Calculated properties

According to MACE-MPA-0 (machine-learned potential), magnesium-site cadmium in MgRh2Pt [P4/mmm] (substituted fraction x = 1/8) has a substitution energy of 1.42 eV. At the MN15-L level, a neutral Te vacancy (next to 1 Cd and 3 Mg) in MgCd5S4Te2 [P3m1] (36-atom cell) shows a theoretical gap between filled and empty levels of 0.100 eV.